First-principles data

HSE predicts that a substitutional Zr impurity at the Am site in RbAmCO₅ (P6₃/mmc) (16.7% Zr substitution) has a net spin magnetisation per cell of 19 μB and a maximum local spin moment of 3.353 μB.
r²SCAN predicts that an In-on-Zn substitution (InZn) in MgSc4ZnO8 (R3m, rhombohedral) (site fraction 1/4) has a net spin magnetisation per cell of 1 μB and a maximum local spin moment of 0.170 μB.
r2SCAN+D3(BJ) predicts that a Sn-on-Al substitution (SnAl) in Na2Al2SSe3 (C2, monoclinic) (site fraction 1/8) has a net spin magnetisation per cell of 1 μB and a maximum local spin moment of 0.184 μB.
GGA-PBEsol predicts that a neutral N vacancy (site 2 of 8) in Sc3GaAl4N8 (Cm) (32-atom cell) (remark: doubtful) has a net spin magnetisation per cell of 0.500 μB and a maximum local spin moment of 0.045 μB.
LDA gives a Bi-on-Sn substitution (BiSn) in Zr3SnO8 (P-43m, cubic) (site fraction 1/4) a net spin magnetisation per cell of 1 μB and a maximum local spin moment of 0.253 μB.
HSE predicts that a neutral Zr-site vacancy (VZr) (site 1 of 2) in Zr2TiMnS6 (R3, rhombohedral) (simulation box of 30 atoms) (remark: doubtful) has a net spin magnetisation per cell of 13 μB and a maximum local spin moment of 4.359 μB.
r2SCAN+D3(BJ) gives a Bi-on-Mg substitution (BiMg) in ilmenite-type MgTiO3 (site fraction 1/8) a net spin magnetisation per cell of 1 μB and a maximum local spin moment of 0.409 μB.
LDA predicts that a neutral Cl-site vacancy (VCl) (1-fold site) in TlZnCl3 (C2/m, monoclinic) (simulation box of 30 atoms) has a net spin magnetisation per cell of 1 μB and a maximum local spin moment of 0.432 μB.
EV93 predicts that a neutral Au vacancy in NaAuO2 (Cmcm) (48-atom cell) has a net spin magnetisation per cell of 2.991 μB and a maximum local spin moment of 0.341 μB.
GGA-PBEsol predicts that Mo substituting for Sn in L12 Pd3Sn (Pm-3m) (1 in 8) (remark: doubtful: the moment doesn't fit the electron count, so bands are partly filled on this k-mesh) has a net spin magnetisation per cell of 1.409 μB and a maximum local spin moment of 0.597 μB.
vdW-DF2 gives a Hf-on-Cu substitution (HfCu) in BaCu2O2 (I4_1/amd, tetragonal) (site fraction 1/12) (remark: doubtful) a net spin magnetisation per cell of 0.405 μB and a maximum local spin moment of 0.180 μB.
WC gives a neutral F interstitial (F_i) in Cd2ZnS2Se (P3m1, trigonal) (simulation box of 24 atoms) (remark: doubtful) a net spin magnetisation per cell of 0.000 μB and a maximum local spin moment of 0.000 μB.
LDA predicts that a neutral Cl-site vacancy (VCl) (1-fold site) in ICl (Cm, monoclinic) (simulation box of 32 atoms) has a net spin magnetisation per cell of 1 μB and a maximum local spin moment of 0.328 μB.
LDA gives a neutral Al-site vacancy (VAl) (next to 4 As) in Al6PAs5 (C222, orthorhombic) (simulation box of 48 atoms) (remark: doubtful: the moment doesn't fit the electron count, so bands are partly filled on this k-mesh) a net spin magnetisation per cell of 0.750 μB and a maximum local spin moment of 0.119 μB.
LDA gives a neutral Cs-site vacancy (VCs) in Cs2K2HgAs2 (R-3m, rhombohedral) (simulation box of 28 atoms) (remark: doubtful) a net spin magnetisation per cell of 0.004 μB and a maximum local spin moment of 0.000 μB.
LDA gives a Cd-on-Tl substitution (CdTl) (site 1 of 2) in Tl6SI4 (P4/mnc, tetragonal) (site fraction 1/24) (remark: doubtful: the moment doesn't fit the electron count, so bands are partly filled on this k-mesh) a net spin magnetisation per cell of 0.501 μB and a maximum local spin moment of 0.239 μB.
rVV10 predicts that a Sb-on-Te substitution (SbTe) in InGaSTe (P-6m2, hexagonal) (site fraction 1/8) (remark: doubtful: the moment doesn't fit the electron count, so bands are partly filled on this k-mesh) has a net spin magnetisation per cell of 0.740 μB and a maximum local spin moment of 0.184 μB.
r²SCAN predicts that Li substituting for Al (site 2 of 2) in rhombohedral Al4C3 (R-3m) (1 in 16) (remark: doubtful: the moment doesn't fit the electron count, so bands are partly filled on this k-mesh) has a net spin magnetisation per cell of 0.686 μB and a maximum local spin moment of 0.192 μB.
r²SCAN predicts that Cu substituting for Zn (6-fold site) in Zn2TiO4 (P4322) (1 in 8) has a net spin magnetisation per cell of 1 μB and a maximum local spin moment of 0.675 μB.
r²SCAN gives a neutral O-site vacancy (VO) (site 4 of 8) in LiNb3O8 (P1, triclinic) (simulation box of 36 atoms) a net spin magnetisation per cell of 2 μB.
r2SCAN+rVV10 predicts that a neutral Sn-on-Ga antisite in Fe3GaSn2 (P6/mmm) (36-atom cell) (remark: doubtful) has a net spin magnetisation per cell of 0.112 μB and a maximum local spin moment of 2.511 μB.
GGA-PBEsol predicts that Bi substituting for Se (next to 3 Ba, 1 Ca and 2 Sn) in Ba2CaSnSe4 (P2/m) (1 in 16) has a net spin magnetisation per cell of 1 μB and a maximum local spin moment of 0.196 μB.
PBEsol+SOC predicts that a neutral O vacancy in Mn2O3 (Ia-3) (40-atom cell) has a net spin magnetisation per cell of 63.97 μB, a maximum local spin moment of 3.862 μB and a largest magnitude of the atomic orbital moment μ_L of 0.020 μB.
r²SCAN predicts that a B-on-C substitution (BC) in KC2N2I (C2/m, monoclinic) (site fraction 1/8) has a net spin magnetisation per cell of 1 μB and a maximum local spin moment of 0.234 μB.
r2SCAN+D3(BJ)-ATM predicts that a N-on-O substitution (N_O) (site 1 of 2) in Ca2VO3 (Immm, orthorhombic) (site fraction 1/24) has a net spin magnetisation per cell of 1 μB and a maximum local spin moment of 2.331 μB.
GGA-PBEsol gives a neutral Cu-on-S antisite (CuS) in Cu2ZrSSeTe (P-1, triclinic) (simulation box of 24 atoms) (remark: doubtful) a net spin magnetisation per cell of 0.194 μB and a maximum local spin moment of 0.030 μB.
r2SCAN+D4 predicts that a Bi-on-Mg substitution (BiMg) (4-fold site) in Mg2SiO4 (Cmc2_1, orthorhombic) (site fraction 1/20) has a net spin magnetisation per cell of 1 μB and a maximum local spin moment of 0.082 μB.
r2SCAN+D3(BJ) predicts that a Te-on-Br substitution (TeBr) in BaH5O3Br (P4/nmm, tetragonal) (site fraction 1/4) has a net spin magnetisation per cell of 1 μB.
r²SCAN predicts that an As-on-Se substitution (AsSe) (next to 1 Y) in Ba2YInSe5 (P2_1, monoclinic) (site fraction 1/20) has a net spin magnetisation per cell of 1 μB and a maximum local spin moment of 0.485 μB.
GGA-PBEsol gives Se substituting for F (site 1 of 3) in ZnInF5 (C2/c) (1 in 20) a net spin magnetisation per cell of 1 μB and a maximum local spin moment of 0.571 μB.
r²SCAN predicts that a neutral Si-site vacancy (VSi) (6-fold site) in Fe2Si3 (P-3m1, trigonal) (simulation box of 30 atoms) (remark: doubtful) has a net spin magnetisation per cell of 6.403 μB.
LDA gives a Ni-on-Pt substitution (Ni_Pt) (site 4 of 4) in V2Pt9Au (P4/mmm, tetragonal) (site fraction 1/18) (remark: doubtful) a net spin magnetisation per cell of 1.182 μB.